Simulation summary

crystal & symmetry & system & functional & remark & result \\
\hline
V2Pt3Zn & P4/mmm & (110) surface, 5.8 Å film & PBEsol & - & surface energy γ 2.6 J/m^2 \\
fluorite-type NiSi2 & - & Pt_Si center, 1 in every 32 substituted & PBEsol & doubtful & density of states within about 0.4 eV of the Fermi energy 0.271 states/eV per atom \\
CoGa4Al & I4/mcm & V_Ga⁰ center, pure-element reservoirs, 24-atom supercell & PBEsol & - & defect formation energy 0.8 eV \\
tetragonal BaWO4 & - & Re_W center, 1 in every 4 substituted & r²SCAN & - & net spin magnetization integrated over the cell 1 Bohr magnetons; maximum local spin moment 0.673 Bohr magnetons \\
CaLa2Cu3 & P4/mmm & Hf substituting for La, 1 in 8 & MACE-MPA-0 (machine-learned potential) & - & substitution energy 0.3 eV \\
Mn2CoAl & F-43m & W substituting for Co, 1 in 8 & r²SCAN+rVV10 & doubtful & substitution energy 1.0 eV \\
CaY3 & - & (0001) slab, film thickness ca. 11 Å, {0001} surface in the underlying hexagonal setting, La substitution at the outermost Ca positions & HSE06 & - & theoretical VBM–CBM gap 0.0 eV \\
Pb2SeO4F2 & C2/c & N_O center (site 1 of 2), 1 in every 16 substituted & r²SCAN & - & net spin magnetization integrated over the cell 1 Bohr magnetons; maximum local spin moment 0.655 Bohr magnetons \\
Ti4C2O & C2/m & - & HSE06 & - & density of states within about 0.2 eV of the Fermi energy 0.288 states/eV per atom \\
Ti3Co2Ga3 & P31m & V_Co⁰ center, 24-atom supercell & r²SCAN & - & average nearest-neighbor outward relaxation at the defect site -0.028 Å; maximum host-atom displacement Δr_max 0.094 Å \\
In2Ga5P3Sb4 & R3m & Ge_Sb center (site 1 of 4), Ge doping level: 25% & r²SCAN & - & unit-cell parameter a 4.163 Å; lattice parameter c 72.29 Å; ⟨d⟩ from the doped site to its 4 NNs 2.509 Å; change in cell volume per atom -3.047 % \\
La2PdCu3Sn4 & C222 & Ge_Sn center (site 2 of 3), 1 in every 12 substituted & optB88-vdW & - & density of states within about 0.4 eV of the Fermi energy 0.428 states/eV per atom \\
RbKCa2Sb2 & P4mm & Sr_Rb center, 1 in every 4 substituted & PBEsol & doubtful & net spin magnetization integrated over the cell 0.107 Bohr magnetons; maximum local spin moment 0.004 Bohr magnetons \\
ordered Sr0.5Ca0.5Ga & - & (010) slab, ca. 8 Å thick, in the ordered crystal's own setting, outermost Ca sites occupied by Ba & vdW-DF-C09 & - & density of states within about 0.2 eV of the Fermi energy 0.704 states/eV per atom \\
MgHg2Te3 & Imm2 & (100) slab, 9.2 Å thick film & HSE06 & - & theoretical VBM–CBM gap 1.8 eV \\
Ba4Zn2In & R-3m & (11-20) slab, 8.6 Å thick film & r²SCAN+SOC & - & density of states within about 0.2 eV of the Fermi energy 0.861 states/eV per atom \\